{"formula": "Zr3Si3N8", "sg": "#146", "case": "neutral V(N) (next to 2 Si), 28-atom host supercell, chemical potentials taken from the elemental phases", "xc": "r2SCAN meta-GGA", "ΔEf [eV]": 3.85}
{"formula": "TiSiC2", "sg": "R3m", "case": "neutral Si-on-C antisite (next to 1 Si and 3 Ti), under -1% of biaxial strain in the (0001) plane (on the ordered crystal's own axes), 64-atom cell, from the pure elements", "xc": "PET-MAD-S 1.6 (machine-learned potential)", "ΔEf [eV]": 4.40}